DFT results

r²SCAN predicts that La2Ir3AuGe4 [P-4m2] has a width of hyperbolic range of 0.00 eV and a mean interband ε2 from 800 to 2500 nm of 41. r2SCAN+U shifted to the HSE06 gap gives monoclinic SrLa3NiCoO8 [Pm, monoclinic] a refractive index at long wavelengths of 2.27, an electronic permittivity of 5.15, a refractive index at 589 nm of 2.58, a birefringence at long wavelengths of 0.235, a birefringence at 589 nm of 0.637 and an onset of direct absorption at 1 per μm of 2.27 eV.